Computed values

At the r²SCAN level, Rh6Ge2Si (P-62m) shows an average Bader charge of Rh of -0.31 e, an average Bader charge of Ge of 0.44 e and an average Bader charge of Si of 0.97 e.

According to r²SCAN, Ru5Ca2B4 (Fmmm) has an average Bader charge of Ca of 1.40 e, an average Bader charge of Ru of -0.31 e and an average Bader charge of B of -0.31 e.

According to r²SCAN, AlNi6Hf2 (P-3m1) has an average Bader charge of Hf of 1.68 e, an average Bader charge of Ni of -0.87 e and an average Bader charge of Al of 1.83 e.

At the r²SCAN level, Zn2PdLa2 (C2/m) shows an average Bader charge of La of 1.24 e, an average Bader charge of Pd of -1.19 e and an average Bader charge of Zn of -0.65 e.